{"formula": "SrAsH", "sg": "R3m", "xc": "WC", "electron effective mass [m0]": 0.35}
{"formula": "Zr3GeO8", "sg": "P-43m, no. 215", "xc": "DFT (LDA)", "electron effective mass [m0]": 1.95}